Calculated properties

compound & symmetry & case & functional & remark & result \\
\hline
amorphous Hf0.5Zr0.5O2 on amorphous SiO2 & - & O atom (bonded to 2 Zr at 2.02 to 2.06 Å and 1 Hf at 2.20 Å; 2.0 Å from the defect's centre; 3.5 Å into the amorphous Hf0.5Zr0.5O2 from the interface) at an O vacancy (charge 0; 2.7 Å into the amorphous Hf0.5Zr0.5O2 from the interface) in a stack & PBEsol ΔSCF on HSE06 geometries & atoms' shifts narrowly missed their lab check; one small model of the interface & core-level O 1s binding-energy shift (relative to the same atom without the defect) 0.21 eV; initial-state part of the O 1s shift (relative to the same atom without the defect) 0.33 eV; final-state (screening) part of the O 1s shift (relative to the same atom without the defect) -0.12 eV \\
amorphous InGaZnO_x (In/Ga/Zn molar ratio 3/1/2) & - & metal atom (of those within 4 Å) whose 1s level changes most at an O vacancy (charge +2) & HSE06 ΔSCF on r²SCAN geometries & not checked against measurements; a learned potential made the glass; some sites include a lasting rearrangement of the glass & scatter (1σ) of the core-level Zn 2p binding-energy shift (over 12 sites where that is Zn) 0.30 eV \\
reaction Zr(N(CH3)2)4(g) + 3 [Al(CH3)2Cl]2(g) → ZrAl3(s) + 3 Al(CH3)Cl2(g) + 4 CH3NCH2(g) + 2 H2(g) + 9 CH3(g) & - & - & optB88-vdW//rev-vdW-DF2 & this method missed its lab check, putting depositions too far uphill & electronic reaction energy 25.48 eV; reaction free energy with each gas at 1 bar (200 °C) 14.23 eV; reaction free energy with each gas at 1 bar (300 °C) 12.23 eV; reaction free energy with each gas at 1 bar (400 °C) 10.25 eV \\
beta-Ga2O3 & C2/m & Be on Ga's site, charge +1, spin 1, on the Ga site with 4 O at a mean 1.84 Å, about C1 symmetry, nucleus: Ga with 6 O at 1.91 to 2.13 Å, 4.25 Å from the atom with the most spin & DD-PBE0 on HSE06 geometries & a lower, rearranged state exists; the isotropic part lacks core polarization & isotropic ⁶⁹Ga hyperfine coupling a -15.7 MHz; axial ⁶⁹Ga hyperfine coupling b (A∥ = a + 2b) -0.17 MHz \\
α-cristobalite SiO2(101) with 4.9 single silanols per nm² & - & band of the antisymmetric Si-O stretch of O bonded to two Si (one mode per cell) at the reacting site before the step O-SiMe3* + SiH2Cl2 → O-SiH2Cl* + SiMe3Cl (earlier: SiMe3(NMe2) binds at O-H and loses NMe2 as HNMe2), 1.6 nm² cell & r²SCAN+rVV10 & such values missed their lab check in r2SCAN+rVV10 & harmonic wavenumber 1084 cm-1; harmonic wavenumber with D in place of H 1084 cm-1 \\
the reaction RuCl4* → RuCl3* + Cl* on Ru(0001) precovered with 7.9 CO per nm² & - & 1.02 nm² cell & harmonic transition-state theory on RPBE//rev-vdW-DF2 & may be too fast, as any rise to the separated fragments isn't counted & log10 of the forward rate constant in s⁻¹ (200 °C) 13.0; log10 of the forward rate constant in s⁻¹ (300 °C) 13.1; log10 of the forward rate constant in s⁻¹ (400 °C) 13.1; log10 of the reaction probability per collision from the gas (300 °C, if the layer doesn't block it) -6.0 \\
bare tetragonal W2N(001), of the β-Mo2N type & - & etch step *W + *NH2 + HF(g) → *W-F + NH3(g) (HF turning NH2 into NH3; once the site has reacted with 2 HF), surface area of 1.46 nm² per cell & RPBE//r²SCAN+rVV10 & not checked against measurements; its electronic state is in doubt; other bonds change too; the surface is metastable, as it has a lower form & reaction energy (from the separated reactants to the separated products, at the best site found) -0.02 eV \\
GaN(0001) with Cl:Ga(top) = 3:4 & - & reaction GaH* + Cl* + H2(g) → GaH2* + HCl(g) at a top Ga atom (originally bonded to 3 N and 2 Cl), surface area of 1.05 nm² per cell & r²SCAN+rVV10 & not checked against measurements; a state may be metastable; the polar slab has an unscreened field & reaction energy of the ligand's uptake 4.04 eV \\
a-InGaO (In:Ga = 1:5) & - & O atom (neighbours Ga at 1.82 Å (which has 4 O), Ga at 1.85 Å (3 O), In at 2.35 Å (5 O); 3.48 Å from the defect) at an O vacancy with one H 3.1 Å away (charge 0; as a hydroxyl; the missing O was bonded to 1 In and 2 Ga; the metals nearest to the vacant site are Ga at 1.5 Å, Ga at 1.5 Å, Ga at 3.0 Å, In at 3.0 Å and In at 3.4 Å) & DFT (r2SCAN) & not checked against measurements; a learned potential made the glass; this form is never the stable one in HSE06 & isotropic ¹⁷O hyperfine coupling -54.2 MHz; principal ¹⁷O hyperfine value (smallest in size) -42.2 MHz; principal ¹⁷O hyperfine value (middle in size) -43.1 MHz; principal ¹⁷O hyperfine value (largest in size) -77.1 MHz \\
palladium (Pd) & Fm$\bar{3}$m & I trapped at a vacancy & RPBE on rescaled r²SCAN geometries & not checked against measurements; run without spin, though r2SCAN would give the crystal moments; the small cell strains the interstitial, raising its energy & log10 of the vacancies per host atom needed to trap half of the I (100 °C) -58.7; log10 of the vacancies per host atom needed to trap half of the I (400 °C) -32.6; log10 of the vacancies per host atom needed to trap half of the I (800 °C) -20.4 \\
wurtzite ZnO & P63mc & Ga on Zn's site next to Na on Zn's site, charge 0, C1 symmetry, atom: the defect's Na, with 4 O as neighbours & DFT (r2SCAN) & the defect has a further local mode, which wasn't calculated & single-atom (Einstein) wavenumber (stiffest axis, with all other atoms held) 299 cm-1; single-atom (Einstein) wavenumber (middle axis, with all other atoms held) 282 cm-1; single-atom (Einstein) wavenumber (softest axis, with all other atoms held) 267 cm-1 \\
a-InGaO (In:Ga = 2:1) & - & O atom (bonded to 3 In; 3.83 Å from the defect) at interstitial H (charge -1; as H on metal; nearest metals Ga at 1.6 Å, In at 2.1 Å, In at 2.6 Å, In at 3.2 Å and In at 3.5 Å) & HSE06 on r²SCAN geometries & such values missed their lab check; a learned potential made the glass; usually not the lowest form at this charge & quadrupole coupling C_Q of ¹⁷O 4.93 MHz \\
amorphous InGaZnO_x (In/Ga/Zn molar ratio 3/2/1) & - & O atom (of a hydroxyl; neighbours Ga at 1.93 Å (which has 5 O), In at 2.23 Å (6 O); H at 0.987 Å; 0.99 Å from the defect) at interstitial H (charge +1; as a hydroxyl; nearest metals Ga at 2.4 Å, In at 2.6 Å, Ga at 2.7 Å, Ga at 3.1 Å and Ga at 3.2 Å) & DFT (r2SCAN) & such values missed their lab check; a learned potential made the glass; includes a lasting rearrangement of the glass & quadrupole coupling C_Q of ¹⁷O 6.13 MHz; field-gradient asymmetry η 0.59 \\
anatase (titanium(IV) oxide) & - & $\mathrm{Co_{Ti}}$ center, charge -1, spin 2, about Cs symmetry, nucleus: O with 2 Ti at 1.87 to 1.94 Å and 1 Co at 2.02 Å, 2.02 Å from the atom with the most spin & DD-PBE0 on HSE06 geometries & - & isotropic ¹⁷O hyperfine coupling a -16.3 MHz; axial ¹⁷O hyperfine coupling b (A∥ = a + 2b) -3.15 MHz; quadrupole coupling eQVzz/h of ¹⁷O -1.96 MHz; net spin on the atom (in its Voronoi cell) 0.088 electrons \\
a-GaZnO (Ga:Zn = 2:1) & - & O atom (bonded to 2 Ga and 1 Zn at 1.82 to 1.99 Å) (the lower in coupling of 2 such), defect-free quenched configuration #6 & HSE06 on r²SCAN geometries & such values missed their lab check; a learned potential made the glass; the sign means little, as η is near 1 & quadrupole coupling C_Q of ¹⁷O 5.48 MHz \\
wurtzite AlN & P63mc & Ca on Al's site next to Zr on Al's site, charge +1, spin 1/2, about C1 symmetry, nucleus: N with 4 Al at 1.85 to 1.91 Å, 2.78 Å from the atom with the most spin & hybrid DFT (HSE06) & - & principal ¹⁴N hyperfine value (smallest in size) 0.34 MHz; principal ¹⁴N hyperfine value (middle in size) 0.35 MHz; principal ¹⁴N hyperfine value (largest in size) 9.60 MHz; core-polarization part of the isotropic ¹⁴N hyperfine coupling -2.92 MHz \\